DFT results

At the r2SCAN+D3(BJ)-ATM+SOC level, a substitutional aluminum impurity at the tantalum site (Al$_{\mathrm{Ta}}$) (site 1 of 2) in 4Hb-TaSe$_2$ (sublattice concentration 1/12) shows a density of states within about 0.4 eV of the Fermi level of 0.495 states/eV per atom.
At the PBEsol level, KPrTe$_4$(100) [No. 125] (10.2 Å thick film) shows a mean distance to the nearest neighbour of 2.994 Å, a distance between the film's outermost nuclei of 8.702 Å and a shortest distance between two atoms of 2.800 Å.
At the rev-vdW-DF2 level, ordered Ga$_{0.5}$Al$_{0.25}$In$_{0.25}$Se$_{0.5}$S$_{0.5}$ [No. 8] shows a hole mass (harmonic mean over directions) of 0.305 m_e.
At the PBEsol+DMFT level, C substituting for N in LaPdGeN [P4/nmm] (1 in 8) shows a largest lasting moment of a d shell in the paramagnet of 0.010 μB and a largest instantaneous moment of a d shell of 0.742 μB.
At the HSE06 level, Ta$_5$Co(010) [No. 65] (19.9 Å thick film) shows a density of states within about 0.2 eV of the Fermi level of 0.727 states/eV per atom.
According to PBEsol, Rb2SnZn2Te4 [C2/m] has a lowest optical phonon at the zone centre (negative if imaginary) of 40.05 cm⁻¹.
According to r2SCAN+SOC, Sc3Te4 [Pbam] has a density of states within about 0.4 eV of the Fermi level of 0.384 states/eV per atom.
According to PBEsol, a substitutional sodium impurity at the zirconium site (Na$_{\mathrm{Zr}}$) in MgZr$_2$ [No. 12] (sublattice concentration 1/24) has a substitution energy of 1.34 eV.